Ru(0001)-(2×2)-O (hcp hollow, 1/4 ML), band of the umbrella of CH3 bonded to N (mixed with the antisymmetric deformation of CH3 bonded to N; 8 modes per cell) at the reacting site after the step Ti(NMe2)4 → Ti(NMe2)3* + NMe2*, 1.0 nm² supercell / r2SCAN+rVV10 (remark: such values missed their lab check in r2SCAN+rVV10; the product may have lower forms) / intensity-weighted ⟨ν̃_harm⟩ 1427 cm^-1 / ω_harm (D in place of H) 1072 cm^-1